First-principles data

Crystal  System  Theory  Remark  Quadrupole coupling C_Q of ¹⁷O [MHz]  Field-gradient asymmetry η
amorphous form of InGaZnO4  O atom (neighbours Ga at 1.89 Å (which has 4 O), Zn at 2.01 Å (4 O), Zn at 2.11 Å (4 O), In at 2.17 Å (5 O); 2.4 Å from the defect) at an O vacancy holding one H (charge +1; as H on metal; the missing O was bonded to 2 In and 1 Zn; nearest metals In at 2.1 Å, In at 2.1 Å, Zn at 2.3 Å, Ga at 2.9 Å and Zn at 3.1 Å)  HSE06 on r2SCAN geometries  such values missed their lab check; a learned potential made the glass; the structure isn't a minimum in HSE06  -1.54  0.81